Computed values

1. Q³ α-cristobalite SiO2(101) surface (4.9 SiOH nm⁻²), band of the bend of OH bonded to Hf and Si (mixed with the Si-O stretch of OH bonded to Si; one mode per cell) at the reacting site before the step O-Hf(OMe)3* → O-HfH(OMe)2* + H2C=O (earlier: Hf(OMe)4 monomer binds at O-H and loses OMe as MeOH), 1.6 nm² cell: PBEsol (remark: not checked against measurements) integrated IR absorption intensity per cell, polarised along the surface normal 140 km/mol
2. dimerized Si(100) slab (2×1 reconstruction, one terminal H per dimer atom), band of the C-C stretch of CH3 bonded to C (mixed with the rock of CH3 bonded to C; bend of CH bonded to two C and Ru; the lower in wavenumber of 2 such; one mode per cell) at the reacting site after the step Si-H* + Ru(EtCp)(dmpd) → Si-Ru(EtCp)* + Hdmpd (dmpd = 2,4-dimethylpentadienyl), 1.2 nm² cell: rev-vdW-DF2 (remark: not checked against measurements; the product may have lower forms) integrated IR absorption intensity per cell, polarised along the surface normal 0.1 km/mol
3. amorphous Si3N4 with 4.3 NH2 and 4.3 NH per nm², band of the Si-N stretch of NH bonded to two Si (mixed with the Si-N stretch of NH2 bonded to Si; one mode per cell) at the reacting site before the step N-H* + Hf(NMe2)4 → N-Hf(NMe2)3* + HNMe2, 1.2 nm² cell: PBEsol (remark: not checked against measurements; one small patch, and a learned potential made the glass) integrated IR absorption intensity per cell, polarised along the surface normal 1.5 km/mol
4. amorphous InGaZnO4 with 6.9 OH/nm², band of the Ga-O stretch of O bonded to two Ga and In (mixed with the In-O stretch of O bonded to two Ga and In; one mode per cell) at the reacting site after the step O-GaMe2* + H2O → O-GaMe(OH)* + CH4 (earlier: GaMe3 binds at O-H and loses Me as CH4), 1.2 nm² cell: rev-vdW-DF2 (remark: not checked against measurements; one small patch, and a learned potential made the glass; the product may have lower forms) integrated IR absorption intensity per cell, polarised along the surface normal 14 km/mol